{"compound": "tetragonal Ba2CrNbSO5", "space_group": "I4mm, No. 107", "method": "GGA-PBEsol", "remark": "not the ground state; doubtful: the cell and its end members may not have kept one structure", "mixing enthalpy with respect to Fm-3m Ba2CrNbO6 and Fm-3m Ba2CrNbS6 [meV per atom]": 134.2}
{"compound": "Ba2CrNbS4O2", "space_group": "I4/mmm", "method": "rev-vdW-DF2", "remark": "not the ground state; doubtful: it includes the strain energy of another functional's geometry", "mixing enthalpy with respect to Fm-3m Ba2CrNbO6 and Fm-3m Ba2CrNbS6 [meV per atom]": 51.02}